First-principles data

Pb4O8BP (space group P21/c, #14), hydrogen interstitial (H_i) by hybrid DFT (HSE06) -> (1−/1+) thermodynamic transition level above the valence band edge 2.67 eV, (1−/1+) thermodynamic transition level below the conduction band edge 1.24 eV
CoMgBO4 (space group Pnma, #62), silicon atom occupying a boron lattice site (Si_B) by hybrid DFT (HSE06) -> (0/1+) thermodynamic transition level above the valence band edge 3.17 eV, (0/1+) thermodynamic transition level below the conduction band edge 1.23 eV